Computed values

crystal	case	functional	remark	standard deviation of the whole ESR pattern from In, Ga and H hyperfine splittings [mT]	standard deviation of the whole ESR pattern from In, Ga and H hyperfine splittings (without the nucleus that adds most) [mT]	participation ratio of the spin (as a share of a cell of about 170 atoms)
amorphous multicomponent oxide with In, Ga and Zn cations in a mole ratio of 1:3:2	O vacancy holding one H (charge 0; as H on metal; the missing O was bonded to 1 In and 3 Ga; nearest metals Ga at 1.7 Å, In at 2.2 Å, Ga at 2.3 Å, Ga at 2.4 Å and Ga at 3.0 Å)	LAK on r²SCAN geometries	not checked against measurements; a learned potential made the glass; this form is never the stable one in HSE06	164.7	64.5	0.048
melt-quenched amorphous InGaZnO<sub>4</sub> (quench rate 270 K/ps)	O vacancy (charge +1; the missing O was bonded to 1 In, 1 Ga and 2 Zn; nearest metals Ga at 1.6 Å, Zn at 2.1 Å, In at 2.3 Å, Zn at 2.7 Å and Ga at 3.4 Å)	LAK on r²SCAN geometries	not checked against measurements; a learned potential made the glass; the structure isn't a minimum in HSE06; this form is never the stable one in HSE06	69.4	3.9	0.044